First-principles data

Crystal  Symmetry  Case  Functional  Remark  γ_surf [J m-2]
W2Al5(100) slab  P4/mbm  18.2 Å film  DFT (PBEsol)  -  2.26
B19 WIr(110) slab  Pmma  10.5 Å film  DFT (r2SCAN)  -  3.48
CaRhSb2(100) slab  P4/nmm  8.6 Å film  BLYP  -  0.34
Sr6MgAg  I4/mmm  (100) surface, 14.3 Å film  hybrid DFT (HSE06)  doubtful: it includes the strain energy of another functional's geometry  0.37
VW2GeSi5(010) slab  Fmm2  6.8 Å film  PET-MAD-S 1.6 (machine-learned potential)  -  2.35
Sc3PdO  Cmcm  (110) surface, 12.7 Å film  DFT (r2SCAN)  -  1.42
TiRuRhAl(110) slab  F-43m  8.5 Å film  DFT (r2SCAN)  -  2.64
CuMoO4  Cmcm  (110) surface, 9.6 Å film  hybrid DFT (HSE06)  doubtful  2.11